transition-state theory on r2SCAN+rVV10 gives the reaction O-H* + Ru(EtCp)2 → O-Ru(EtCp)* + EtCpH (Ru(EtCp)2 = bis(ethylcyclopentadienyl)ruthenium) at a full inhibitor layer of pivalic acid (bound by tBuCOOH + OH* → C5H9O2* + H2O; 2.8 per nm²) on amorphous SiO2 surface bearing 4.1 OH groups per nm² (supercell area 1.45 nm², p_gas = 10 Pa) (remark: not checked against measurements; one patch of a glass that a learned potential made; the slab has a lower form; with estimated vibrations) an Arrhenius activation energy for reaction from the adsorbed state (250 °C) of 3.34 eV, a log10 A (s⁻¹), reaction from the adsorbed state, 250 °C of 11.1, a log10 of the rate constant from the adsorbed state in s⁻¹ at 250 °C of -21.1, a lg(k_rev/s⁻¹), T = 250 °C of 6.4 and a log10 of the reactive sticking coefficient at 250 °C of -34.0.